| crystal | symmetry | system | functional | remark | total magnetic moment per atom [Bohr magnetons per atom] |
|---|---|---|---|---|---|
| MnTe₂ | Cmce | - | r2SCAN+rVV10 | - | 1.06 |
| Fe₄Pd₄Co₅ | I4/m | - | PBEsol | - | 1.62 |
| LiLa₂RuO₆ | P2₁/c | - | TM | - | 0.30 |
| CrSeS | P3m1 | - | r2SCAN+rVV10+SOC | - | 0.74 |
| CrPt5 | P4/mmm | - | WC | - | 0.09 |
| Ba₂Fe₂OSe₂Cl₂ | I4/mmm | - | LDA | - | 0.89 |
| USn | P6₃/mmc | - | PBEsol | - | 1.40 |
| Mn₂Co₅Pt | P4mm | - | TM | - | 1.97 |
| Fe₆AlGe | P6̄m2 | ferromagnetic (0001) planes stacked antiferromagnetically | WC | - | 0.01 |
| NpP | Fm-3m | - | PBEsol+SOC | - | 1.48 |
| VS₂ | Fmm2 | - | LDA | - | 0.00 |
| HoBi₂O₄I | P4/mmm | - | PBEsol+SOC | - | 0.48 |
| Cr₂Se₂ClI | Pmm2 | - | MVS | - | 1.00 |
| calcite-type FeBO₃ | R3̄c | ε = +2% along [0001], all other strain components zero | LDA | - | 0.00 |
| HgCr₂O₄ | I4₁/amd | (100)-plane biaxial strain: -1% | PBEsol | - | 0.00 |
| Li₂InNiF₈ | Cmmm | - | HSE06 | - | 0.08 |
| RbPrSe₂ | R3̄m | under 1 GPa | PBEsol | - | 0.50 |
| CrMg6 | Fm-3m | - | AM05 | not the ground state | 0.51 |
| Ce₂MnCuSi₄ | Amm2 | - | PBEsol | - | 0.16 |
| Ag₂Co₈Ni | C2/m | lattice parameters set to Rh₂Co₈Ni values | r2SCAN | - | 1.41 |
| Zn₂MnWO₆ | P2₁/c | - | PBEsol | - | 0.50 |
| CrOCl | - | two-dimensional (2D) nanosheet, ε_yy = +1%, other strain components zero, y in-plane and ⊥ shortest lattice vector | PBEsol | - | 1.00 |
| Ti2VMoTe8 | Pmm2 | - | BEEF-vdW | - | 0.06 |
| Pt2CoNi9 | P4/mmm | - | TM | - | 0.71 |